[r²SCAN+rVV10//rev-vdW-DF2] surface reaction Mo(C6H6)2_ads → Mo(C6H6)_ads + C6H6_ads on Mo(321) with a H precoverage of 10.8 × 10¹⁴ atoms/cm², slab cell with a surface area of 1.67 nm² (remark: the same calculation in rev-vdW-DF2 missed its lab check on clean surfaces' barriers; an adsorbate's ring lies on the surface, and has nearly left its metal; no saddle, and the path may rise further): ΔE_max of the proposed path vs. adsorbed reactant = 0.36 eV